Simulation summary

With optB88-vdW//rev-vdW-DF2, we obtain for the reaction SiH2Br2* → SiHBr2* + H* on Si/Ti-terminated C54-TiSi2(131) (axes a < b < c) (remark: not checked against measurements; an adsorbate has partly split) a surface reaction energy ΔE, each adsorbate in its own cell of -0.43 eV.

Calculations on H_i in a-In-Ga-O (In:Ga = 1:2) (180-atom sample no. 4) with HSE06 + transition-state theory with r2SCAN prefactors (remark: a learned potential made the glass; the activation energy is too high, to judge by measurements) yield an activation energy Ea for diffusion of the defect with charge +1 between 100 and 400 °C of 1.50 eV and a log10 D0 (cm²/s), q = +1, 100–400 °C of -1.8.

With PBEsol, we obtain for perovskite-type BaTiO3 in which tin replaces 2 of the titanium atoms in 8 formula units (one quasi-random cell, stress-free, space group Cm, pseudocubic axes a ≤ b ≤ c) (remark: not checked against measurements; includes local shifts around the defects) a mean polar off-centring of titanium along the a axis of 0.068 Å, a mean Ti polar displacement along the b axis of 0.068 Å and an avg. Ti polar shift ∥ c of 0.151 Å.

With r2SCAN+rVV10, we obtain for the etch step *MoO + *O → MoO2(g) (the Mo is an adatom, and takes O from the terrace) on Mo(110) with its terrace covered by 8.0 O per nm² (1.12 nm² cell) (remark: not checked against measurements) a forward activation energy, relative to the initial state (IS) of 0.55 eV and a reverse barrier from the adsorbed products of 0.23 eV.